DFT results

Compound  Symmetry  System  Theory  Remark  Result
orthorhombic IrSi (iridium monosilicide)  Pnma  phosphorus trapped by the iridium vacancy, 5-fold Ir-coordinated P, one Si transferred from the Si to the Ir sublattice, relative to the defect-free host, chemical potentials from gaseous P2 and pure Ir  r²SCAN  not checked against measurements  heat of solution without zero-point correction 1.00 eV; ZPE-corrected solution energy 1.05 eV
TiTaN2  I41/amd  Ge on Ta's site, an ordered alloy  r²SCAN  not checked against measurements  heat of solution of germanium (references: bulk Ge and bulk Ta) 3.97 eV
cubic AuAl₂ (purple gold)  Fm3̄m  Sn_{Al}  RPBE on r2SCAN geometries  not checked against measurements  heat of solution of tin (references: bulk Sn and bulk Al) 0.86 eV
an extra Ni atom in amorphous Al2SiO5  -  charge -1, Fermi level at mid-gap, mean over cells' lowest sites  r2SCAN+rVV10 on r2SCAN geometries  not checked against measurements; a learned potential made the glass  E_sol vs. bulk Ni 3.50 eV; incorporation energy relative to an isolated Ni atom -1.35 eV
hexagonal ZrB₂ (zirconium boride)  P6/mmm  Be_{B}, chemical potentials bounded by the elemental phases or spontaneous vacancy formation, competing compounds not considered  RPBE on r2SCAN geometries  not checked against measurements; may not be converged with the cell's size  dissolution energy of Be from bulk Be (Zr-rich) -0.67 eV; dissolution energy of Be from bulk Be (B-rich) 0.83 eV
hexagonal TiB₂ (titanium diboride)  P6/mmm  Li_{Ti}  r²SCAN  not checked against measurements; may not be converged with the cell's size  heat of solution of lithium (references: bulk Li and bulk Ti) 3.07 eV
hexagonal Ti₅Si₃ (pentatitanium trisilicide)  P6₃/mcm  Bi_{Ti}, most favorable crystallographically distinct site, rich conditions limited only by the pure elements or spontaneous vacancies, no other intermetallics or compounds included  RPBE on r2SCAN geometries  not checked against measurements  dissolution energy of Bi from bulk Bi (Ti-rich) 3.38 eV; dissolution energy of Bi from bulk Bi (Si-rich) 2.18 eV
trigonal Ni₂Al₃  P3̄m1  Re_{Al}, lowest-energy inequivalent site  RPBE on r2SCAN geometries  not checked against measurements  heat of solution of rhenium (references: bulk Re and bulk Al) 2.46 eV
a-Zr₂Al₂O₇  -  one H2 molecule, energetically preferred site in one glass model, centered 2.26 Å from the nearest atom of the unperturbed network, closest approach H–O at 2.01 Å  PBE0-D3(BJ) on r2SCAN+rVV10 geometries  not checked against measurements; a learned potential made the glass; for the intact gas, which may also react with the glass  energy of solution from the gas phase (negative if energetically favourable) 0.05 eV
TaN  P-6m2  interstitial I, most stable site, I takes a site of N and pushes that atom out, I next to 4 N and 6 Ta, host N displaced off the lattice sites, I taken from HI with release of H2  r2SCAN+rVV10 on rescaled r2SCAN geometries  not checked against measurements; the small cell strains the interstitial, raising its energy  heat of solution without zero-point correction 16.04 eV; solution energy including r2SCAN zero-point energy 16.08 eV
cubic Ni₃Si (trinickel silicide)  Pm3̄m  Li_{Ni}, chemical potentials bounded by the elemental phases or spontaneous vacancy formation, competing compounds not considered  r²SCAN  not checked against measurements  dissolution energy of Li from bulk Li (Ni-rich) 0.35 eV; dissolution energy of Li from bulk Li (Si-rich) -0.23 eV
amorphous TiSi2O6  -  one He atom, at one cell's lowest site, centred 2.98 Å from the nearest atom of the undisturbed glass, closest contact He to O 2.98 Å  r2SCAN on r2SCAN+rVV10 geometries  not checked against measurements; a learned potential made the glass  energy of solution from the gas phase (negative if energetically favourable) 0.00 eV
RhSi  Pnma  Pt on Si's site, rich limits set by the pure elements or spontaneous vacancies, ignoring other compounds  PBEsol on r2SCAN geometries  not checked against measurements  dissolution energy of Pt from bulk Pt (Rh-rich) 1.40 eV; dissolution energy of Pt from bulk Pt (Si-rich) 3.17 eV
single interstitial Bi atom in a-La₂O₃  -  charge state q = +1, electron chemical potential at midgap, average over the cells' most stable sites  HSE06 on r2SCAN geometries  not checked against measurements; a learned potential made the glass; the glass settled further in some cells; this method may prefer other sites  incorporation energy relative to an isolated Bi atom -2.23 eV
single interstitial Ni atom in a-ZrO₂  -  net charge 0, mean of per-cell minimum-energy sites  PBEsol on r2SCAN geometries  not checked against measurements; a learned potential made the glass  E_sol vs. bulk Ni 1.35 eV; incorporation energy relative to an isolated Ni atom -4.11 eV
orthorhombic TiSi₂ (titanium disilicide)  Fddd  Re_{Si}, chemical potentials bounded by the elemental phases or spontaneous vacancy formation, competing compounds not considered  optB86b-vdW on r2SCAN geometries  not checked against measurements  dissolution energy of Re from bulk Re (Ti-rich) 0.86 eV; dissolution energy of Re from bulk Re (Si-rich) 1.68 eV